When the reaction H2O* → OH* + H* on Ir(211) precovered with 1.6 acac per nm² (1.82 nm² cell, acac: acetylacetonate) is calculated with RPBE//rev-vdW-DF2 (remark: not checked against measurements; the layer rearranges into a lower form than its reference; the layer has a lower arrangement that the search missed; the search may have missed a lower arrangement of the layer), the surface reaction energy ΔE, each adsorbate in its own cell is -0.50 eV. We ran r2SCAN+rVV10//rev-vdW-DF2 on the reaction Al(CH3CH(CH2)CH3)3* + Ni(tmeda)Cl2* → Al(CH3CH(CH2)CH3)3Cl* + Ni(tmeda)Cl* on Al-terminated NiAl(100) (tmeda: tetramethylethylenediamine) (remark: this method puts whole depositions too far uphill) and found that its surface reaction energy ΔE, each adsorbate in its own cell is 0.02 eV.